According to r2SCAN, BaN3Cl (space group #11) has a density ρ of 3.67 g/cc, an energy relative to the most stable decomposition products of 15 meV/atom and a cohesive energy of 4.61 eV/atom.
According to r2SCAN, BiMnBaF (space group #129) has a density ρ of 6.80 g/cc, an energy relative to the most stable decomposition products of -41 meV/atom and a cohesive energy of 4.07 eV/atom.
At the r2SCAN+rVV10 level, Ag3La2RbTe8 (space group #99) shows a density ρ of 6.67 g/cc, an energy relative to the most stable decomposition products of 24 meV/atom, a cohesive energy of 3.66 eV/atom and a density of states at the Fermi energy of 0.24 per eV per atom.
According to r2SCAN, Co2FeSi (space group Fm-3m) has a density ρ of 7.63 g/cc, an energy relative to the most stable decomposition products of -43 meV/atom and a cohesive energy of 5.11 eV/atom.